First-principles data

amorphous Ru46W28N26 with one Ru atom replaced by Ge, avg. over sites
functional: RPBE on r2SCAN geometries
remark: not checked against measurements; a learned potential made the glass; only 2 sites gave a value; sites were chosen for an easy hop of the host's atom
energy gained on bringing a Ru vacancy from far away to a neighbouring site: 0.31 eV

amorphous Ru50Ti50 with one Ru atom replaced by Na, avg. over sites
functional: r²SCAN
remark: not checked against measurements; a learned potential made the glass; only 2 sites gave a value; sites were chosen for an easy hop of the host's atom
energy gained on bringing a Ru vacancy from far away to a neighbouring site: 0.03 eV

amorphous Ru72B28 with one Ru atom replaced by Mg, avg. over sites
functional: r²SCAN
remark: not checked against measurements; a learned potential made the glass; some hops differ from the host atom's; only 1 site gave a value; sites were chosen for an easy hop of the host's atom
energy gained on bringing a Ru vacancy from far away to a neighbouring site: 0.20 eV

amorphous Ru50Zr50 with one Ru atom replaced by Li, avg. over sites
functional: r²SCAN
remark: not checked against measurements; a learned potential made the glass; sites were chosen for an easy hop of the host's atom
energy gained on bringing a Ru vacancy from far away to a neighbouring site: -0.12 eV

amorphous Ru50Ta50 with one Ru atom replaced by Mo, avg. over sites
functional: PBEsol on r2SCAN geometries
remark: not checked against measurements; a learned potential made the glass; only 1 site gave a value; sites were chosen for an easy hop of the host's atom
energy gained on bringing a Ru vacancy from far away to a neighbouring site: -0.10 eV

amorphous Ru72B28 with one Ru atom replaced by Ga, avg. over sites
functional: r²SCAN
remark: not checked against measurements; a learned potential made the glass; some hops differ from the host atom's; sites were chosen for an easy hop of the host's atom
energy gained on bringing a Ru vacancy from far away to a neighbouring site: 0.24 eV